DFT results

amorphous SiO2 with 4.1 F per nm², C atom (bonded to H and 2 N; C-N 1.31 to 1.36 Å) of intact adsorbed 1,2,4-triazole, coverage 0.69 per nm² / PBEsol ΔSCF on r²SCAN+rVV10 geometries (remark: its lab check passed, but had no case like this; one small patch, and a learned potential made the glass; the surface is metastable, as it has a lower form) / C 1s core-level binding energy (CLBE, from the surface's pre-adsorption vacuum level, aligned to one measured peak) 293.13 eV
hydroxylated α-Al$_2$O$_3$(0001) (15.3 bridging OH/nm²), C atom (in C4H10AlO3; bonded to 3 H and C) of the adsorbed product of the step O-AlEt2* + O3 → O-AlEt(CH2CH2-OOOH)* (earlier: AlEt3 monomer binds at O-H and loses Et as C2H6), coverage 0.73 × 10¹⁴ cm⁻² / HSE06 ΔSCF on r²SCAN+rVV10 geometries (remark: its lab check passed, but had no case like this; the product may have lower forms) / C 1s core-level binding energy (CLBE, from the surface's pre-adsorption vacuum level, aligned to one measured peak) 288.58 eV